crystal  symmetry  system  method  remark  result
H/Si(001)-(2×1) (fully covered apart from the reacting sites)  -  band of the C-C stretch of CH bonded to C and Si (one mode per cell) at the reacting site after the step C2H2(g) → C2H2* (at the two atoms of one dimer (bare Si and bare Si)), cell area 2.4 nm²  PBEsol  the product may have lower forms  harmonic wavenumber 1466 cm-1
alpha-quartz SiO2  P3221  Al on Si's site next to C on Si's site, charge 0, C1 symmetry, local vibrational mode: the 2nd highest of 2  PBEsol at r2SCAN's lattice  its lab check passed, but had no case like this  harmonic wavenumber 1390 cm-1
OH-covered monoclinic HfO2(-111) (2.3 terminal OH nm⁻², 2.3 bridging OH nm⁻²)  -  band of the symmetric C-H stretch of CH3 bonded to N (2 modes per cell) at the reacting site after the step O-H* + SiMe2(NMe2)2 → O-SiMe2(NMe2)* + HNMe2, cell area 1.3 nm²  PBEsol  such values missed their lab check in r2SCAN+rVV10; the product may have lower forms  harmonic wavenumber (intensity-weighted mean) 2914 cm-1
(0001)-oriented α-Al2O3 with a hydroxylated surface (15.3 bridging OH sites/nm²)  -  band of the O-H stretch of weakly hydrogen-bonded OH bonded to two Al (the higher in wavenumber of 2 such; 2 modes per cell) at the reacting site after the step O-H* + MoOCl4 → O-MoOCl3* + HCl, cell area 1.4 nm²  r2SCAN+rVV10  such values missed their lab check in r2SCAN+rVV10; the product may have lower forms  harmonic wavenumber (intensity-weighted mean) 3714 cm-1; harmonic wavenumber with D in place of H 2704 cm-1